First-principles data

Formula, System, Theory, Remark, Result
CH3O-covered Al-terminated γ-TiAl(110), simulation cell of 1.37 nm² in the surface plane, r2SCAN+rVV10//rev-vdW-DF2, not checked against measurements; the slab's lower magnetic state isn't used, "mean formation energy per adsorbate (0.7 per nm², against CH4(g), H2O(g) and H2(g)) -0.15 eV; mean formation energy per adsorbate (2.9 per nm², against CH4(g), H2O(g) and H2(g)) -0.27 eV; mean formation energy per adsorbate (4.4 per nm², against CH4(g), H2O(g) and H2(g)) -0.25 eV; mean formation energy per adsorbate (8.8 per nm², against CH4(g), H2O(g) and H2(g)) -0.09 eV"
Al(CH3)* on Rh(111), simulation cell of 1.01 nm² in the surface plane, optB88-vdW//rev-vdW-DF2, not checked against measurements, "mean formation energy per adsorbate (9.9 per nm², against Al(s), CH4(g) and H2(g)) -1.24 eV; mean formation energy per adsorbate (11.9 per nm², against Al(s), CH4(g) and H2(g)) -0.66 eV"
adlayer of MoCp on Mo/Si-terminated tetragonal MoSi2(110), simulation cell of 1.25 nm² in the surface plane, r2SCAN+rVV10//rev-vdW-DF2, not checked against measurements; lies above a mixture of thinner and denser layers in rev-vdW-DF2, "mean formation energy per adsorbate (1.6 per nm², against Mo(s), CH4(g) and H2(g)) 5.40 eV"
SiCl overlayer on CsCl-structured RuSi(110) with both Ru and Si exposed, simulation cell of 0.97 nm² in the surface plane, RPBE//rev-vdW-DF2, not checked against measurements, "mean formation energy per adsorbate (1.0 per nm², against SiH4(g), HCl(g) and H2(g)) -1.06 eV; mean formation energy per adsorbate (3.1 per nm², against SiH4(g), HCl(g) and H2(g)) -1.04 eV; mean formation energy per adsorbate (4.1 per nm², against SiH4(g), HCl(g) and H2(g)) -0.95 eV; mean formation energy per adsorbate (5.1 per nm², against SiH4(g), HCl(g) and H2(g)) -0.90 eV; mean formation energy per adsorbate (6.2 per nm², against SiH4(g), HCl(g) and H2(g)) -0.89 eV; mean formation energy per adsorbate (7.2 per nm², against SiH4(g), HCl(g) and H2(g)) -0.81 eV"
an adlayer of atomic C on Si-terminated NiSi2(111), 1.15 nm² cell, RPBE//rev-vdW-DF2, not checked against measurements; the surface itself rearranges; lies above a mixture of thinner and denser layers in rev-vdW-DF2, "mean formation energy per adsorbate (3.5 per nm², against CH4(g) and H2(g)) 3.21 eV"
N adlayer on the mixed Co/Si-terminated CoSi2(110) surface, simulation cell of 1.21 nm² in the surface plane, r2SCAN+rVV10//rev-vdW-DF2, "not checked against measurements; may be too high, as it was run without spin", "mean formation energy per adsorbate (0.8 per nm², against N2(g)) -0.51 eV"
atomic Al adsorbed on Al-terminated Al3Ta(110), simulation cell of 1.4 nm² in the surface plane, RPBE//rev-vdW-DF2, not checked against measurements, "mean formation energy per adsorbate (0.7 per nm², against Al(s)) 0.25 eV; mean formation energy per adsorbate (17.2 per nm², against Al(s)) -0.01 eV"
an adlayer of C2H5 on W(110), 1.14 nm² cell, r2SCAN+rVV10//rev-vdW-DF2, "a forced packing, past saturation", "mean formation energy per adsorbate (9.7 per nm², against CH4(g) and H2(g)) 1.60 eV; mean formation energy per adsorbate (10.5 per nm², against CH4(g) and H2(g)) 1.90 eV"
atomic boron adsorbed as a layer on Ni(111), simulation cell of 0.85 nm² in the surface plane, r2SCAN+rVV10//rev-vdW-DF2, not checked against measurements, "mean formation energy per adsorbate (1.2 per nm², against BH3(g) and H2(g)) -0.78 eV; mean formation energy per adsorbate (23.6 per nm², against BH3(g) and H2(g)) -1.10 eV"
overlayer of NH2 on Si-terminated C54-phase TiSi2(111), simulation cell of 1.36 nm² in the surface plane, optB88-vdW//rev-vdW-DF2, not checked against measurements, "mean formation energy per adsorbate (0.7 per nm², against NH3(g) and H2(g)) -0.77 eV"
atomic nitrogen adsorbate layer on the Sc/Si-terminated ScSi(010) slab (bulk cell with c < a < b), simulation cell of 1.16 nm² in the surface plane, rev-vdW-DF2, not checked against measurements; lies above a mixture of thinner and denser layers in rev-vdW-DF2, "mean formation energy per adsorbate (3.4 per nm², against N2(g)) -1.17 eV; mean formation energy per adsorbate (5.2 per nm², against N2(g)) -1.15 eV"
NH2-covered Si-terminated Mo5Si3(110), simulation cell of 1.01 nm² in the surface plane, rev-vdW-DF2, not checked against measurements, "mean formation energy per adsorbate (1.0 per nm², against NH3(g) and H2(g)) -1.24 eV; mean formation energy per adsorbate (4.0 per nm², against NH3(g) and H2(g)) -0.99 eV; mean formation energy per adsorbate (6.0 per nm², against NH3(g) and H2(g)) -0.82 eV; mean formation energy per adsorbate (8.0 per nm², against NH3(g) and H2(g)) -0.63 eV; mean formation energy per adsorbate (14.9 per nm², against NH3(g) and H2(g)) -0.03 eV"
SiH-covered Ni/Si-terminated NiSi(010) (b < a < c setting), simulation cell of 1.16 nm² in the surface plane, optB88-vdW//rev-vdW-DF2, "not checked against measurements; a forced packing, past saturation", "mean formation energy per adsorbate (14.7 per nm², against SiH4(g) and H2(g)) -0.08 eV"
an adlayer of IrCp on Ir(211), 1.09 nm² cell, RPBE//rev-vdW-DF2, "not checked against measurements; at best metastable in rev-vdW-DF2; a forced packing, past saturation", "mean formation energy per adsorbate (4.6 per nm², against Ir(s), CH4(g) and H2(g)) 6.92 eV"
an adlayer of WCp on Si-terminated tetragonal WSi2(112), 1.66 nm² cell, RPBE//rev-vdW-DF2, not checked against measurements, "mean formation energy per adsorbate (0.6 per nm², against W(s), CH4(g) and H2(g)) 5.07 eV; mean formation energy per adsorbate (1.2 per nm², against W(s), CH4(g) and H2(g)) 5.14 eV; mean formation energy per adsorbate (1.8 per nm², against W(s), CH4(g) and H2(g)) 5.14 eV; mean formation energy per adsorbate (2.4 per nm², against W(s), CH4(g) and H2(g)) 5.18 eV; mean formation energy per adsorbate (3.0 per nm², against W(s), CH4(g) and H2(g)) 5.70 eV; mean formation energy per adsorbate (3.6 per nm², against W(s), CH4(g) and H2(g)) 6.05 eV"
NH-covered Si-terminated NbSi2(10-12), simulation cell of 1.53 nm² in the surface plane, r2SCAN+rVV10//rev-vdW-DF2, not checked against measurements, "mean formation energy per adsorbate (0.7 per nm², against NH3(g) and H2(g)) -1.01 eV"
atomic silicon adsorbed as a layer on Ru(10-15), simulation cell of 1.35 nm² in the surface plane, rev-vdW-DF2, -, "mean formation energy per adsorbate (0.7 per nm², against SiH4(g) and H2(g)) -2.31 eV; mean formation energy per adsorbate (3.0 per nm², against SiH4(g) and H2(g)) -2.15 eV; mean formation energy per adsorbate (5.9 per nm², against SiH4(g) and H2(g)) -2.02 eV; mean formation energy per adsorbate (7.4 per nm², against SiH4(g) and H2(g)) -1.89 eV; mean formation energy per adsorbate (8.9 per nm², against SiH4(g) and H2(g)) -1.75 eV; mean formation energy per adsorbate (11.8 per nm², against SiH4(g) and H2(g)) -1.53 eV"
an adlayer of HCOO on Mo(110), 1.12 nm² cell, r2SCAN+rVV10//rev-vdW-DF2, "at best metastable in rev-vdW-DF2; a forced packing, past saturation", "mean formation energy per adsorbate (12.5 per nm², against H2O(g), CH4(g) and H2(g)) 1.46 eV"
F adlayer on the mixed Si/Ti-terminated Ti5Si3(0001) surface, simulation cell of 1.44 nm² in the surface plane, rev-vdW-DF2, "not checked against measurements; the surface itself rearranges; at best metastable in rev-vdW-DF2; the program warned about an electronic state; may be far too high, as forms that rebuild the surface were set aside", "mean formation energy per adsorbate (18.1 per nm², against F2(g)) -3.71 eV"
NH2 adsorbed on Al/Rh-terminated RhAl(110), simulation cell of 1.01 nm² in the surface plane, RPBE//rev-vdW-DF2, not checked against measurements; the surface itself rearranges; at best metastable in rev-vdW-DF2, "mean formation energy per adsorbate (14.8 per nm², against NH3(g) and H2(g)) 0.81 eV"
an adlayer of acac on Si-terminated PtSi(011) (axes b < a < c), "1.58 nm² cell, acac: acetylacetonate", RPBE//rev-vdW-DF2, "not checked against measurements; the surface itself rearranges; a forced packing, past saturation", "mean formation energy per adsorbate (5.1 per nm², against CH4(g), H2O(g) and H2(g)) 6.75 eV"
an adlayer of Al(CH3) on Al-terminated θ-CuAl2(001), 1.46 nm² cell, optB88-vdW//rev-vdW-DF2, not checked against measurements; the surface itself rearranges; lies above a mixture of thinner and denser layers in rev-vdW-DF2, "mean formation energy per adsorbate (2.7 per nm², against Al(s), CH4(g) and H2(g)) -0.03 eV; mean formation energy per adsorbate (4.1 per nm², against Al(s), CH4(g) and H2(g)) 0.00 eV"
an adlayer of atomic I on Al/Ir-terminated IrAl(110), 1.02 nm² cell, optB88-vdW//rev-vdW-DF2, not checked against measurements, "mean formation energy per adsorbate (1.0 per nm², against I2(g)) -1.74 eV; mean formation energy per adsorbate (2.0 per nm², against I2(g)) -1.81 eV; mean formation energy per adsorbate (2.9 per nm², against I2(g)) -1.81 eV; mean formation energy per adsorbate (3.9 per nm², against I2(g)) -1.85 eV; mean formation energy per adsorbate (4.9 per nm², against I2(g)) -1.71 eV; mean formation energy per adsorbate (5.9 per nm², against I2(g)) -1.63 eV"
"NH(ads) layer on TaN(10-11) (ε phase, N-term.)", simulation cell of 1.12 nm² in the surface plane, RPBE//rev-vdW-DF2, not checked against measurements; the surface itself rearranges; lies above a mixture of thinner and denser layers in rev-vdW-DF2, "mean formation energy per adsorbate (10.7 per nm², against NH3(g) and H2(g)) 0.44 eV"
CHC* on Co(0001), simulation cell of 0.85 nm² in the surface plane, r2SCAN+rVV10//rev-vdW-DF2, not checked against measurements; the surface itself rearranges; its magnetic state may differ from rev-vdW-DF2's, "mean formation energy per adsorbate (9.4 per nm², against CH4(g) and H2(g)) 3.83 eV"
Cp-covered Al-terminated Al3Ti(110), simulation cell of 1.4 nm² in the surface plane, RPBE//rev-vdW-DF2, not checked against measurements; lies above a mixture of thinner and denser layers in rev-vdW-DF2, "mean formation energy per adsorbate (5.0 per nm², against CH4(g) and H2(g)) 7.58 eV"
NH* on Pt(111), simulation cell of 1.29 nm² in the surface plane, optB88-vdW//rev-vdW-DF2, the surface itself rearranges; at best metastable in rev-vdW-DF2, "mean formation energy per adsorbate (14.0 per nm², against NH3(g) and H2(g)) 1.85 eV"
surface-bound CH3O on the Ni-terminated (100) plane of delta-phase Ni2Si (unit-cell axes b < a < c), simulation cell of 1.05 nm² in the surface plane, rev-vdW-DF2, not checked against measurements; the surface itself rearranges, "mean formation energy per adsorbate (8.6 per nm², against CH4(g), H2O(g) and H2(g)) 0.69 eV; mean formation energy per adsorbate (9.6 per nm², against CH4(g), H2O(g) and H2(g)) 0.78 eV"
Al(CH3) adsorbed on Al/Sc-terminated Al3Sc(111), simulation cell of 1.16 nm² in the surface plane, RPBE//rev-vdW-DF2, "not checked against measurements; at best metastable in rev-vdW-DF2; a forced packing, past saturation", "mean formation energy per adsorbate (11.2 per nm², against Al(s), CH4(g) and H2(g)) 1.24 eV"
an adlayer of CH3O on Cu(111), 0.9 nm² cell, rev-vdW-DF2, -, "mean formation energy per adsorbate (8.9 per nm², against CH4(g), H2O(g) and H2(g)) 1.16 eV; mean formation energy per adsorbate (10.0 per nm², against CH4(g), H2O(g) and H2(g)) 1.30 eV"
layer of O adatoms on Si-terminated IrSi (011) (axes b < a < c), simulation cell of 1.57 nm² in the surface plane, rev-vdW-DF2, "not checked against measurements; the surface itself rearranges; at best metastable in rev-vdW-DF2; may be far too high, as forms that rebuild the surface were set aside", "mean formation energy per adsorbate (12.7 per nm², against O2(g)) -2.39 eV; mean formation energy per adsorbate (13.3 per nm², against O2(g)) -2.39 eV; mean formation energy per adsorbate (15.3 per nm², against O2(g)) -1.99 eV"
adlayer of ZrCp on Si-terminated ZrSi2(021) (axes c < a < b), simulation cell of 1.53 nm² in the surface plane, optB88-vdW//rev-vdW-DF2, not checked against measurements; lies above a mixture of thinner and denser layers in rev-vdW-DF2, "mean formation energy per adsorbate (4.6 per nm², against Zr(s), CH4(g) and H2(g)) 3.86 eV"